crystal  space group  case  functional  remark  result
MgO (magnesium oxide)  -  aluminum–scandium defect pair (Al_{Mg}–Sc_{Mg}), charge +1, spin 1/2, about C2v symmetry, nucleus: O with 1 Al at 1.96 Å and 5 Mg at 2.10 to 2.23 Å, 4.62 Å from the atom with the most spin, mean of 2 alike  r²SCAN on HSE06 geometries  -  ¹⁷O quadrupolar coupling constant CQ -1.58 MHz; spin-up minus spin-down electron count in the atom's Voronoi cell 0.003 electrons
zircon-type ZrSiO4  -  lanthanum–hydrogen defect pair (La_{Zr}–H_{i}), charge -1, spin 1/2, about C1 symmetry, nucleus: O with 1 H at 0.99 Å, 1 Si at 1.68 Å, 1 Zr at 2.36 Å and 1 La at 2.57 Å, 2.36 Å from the atom with the most spin  HSE  this charge is never the stable one; the sign means little, as η is near 1  ¹⁷O quadrupolar coupling constant CQ -6.28 MHz; asymmetry of the EFG tensor 0.93
α-Al2O3  R-3c  silicon–silicon defect pair (Si_{Al}–Si_{Al}), charge +1, spin 1/2, about C1 symmetry, nucleus: O with 1 Si at 1.73 Å and 3 Al at 1.89 to 2.07 Å, 1.73 Å from the atom with the most spin  HSE  this charge is never the stable one; the sign means little, as η is near 1  ¹⁷O quadrupolar coupling constant CQ -2.97 MHz; asymmetry of the EFG tensor 0.90
tetragonal GeO2  -  zinc substituting for germanium, charge +1, spin 3/2, about C2h symmetry, nucleus: O with 2 Ge at 1.93 to 1.95 Å and 1 Zn at 2.06 Å, with the most spin, mean of 2 alike  r²SCAN on HSE06 geometries  -  ¹⁷O quadrupolar coupling constant CQ -4.97 MHz; spin-up minus spin-down electron count in the atom's Voronoi cell 0.585 electrons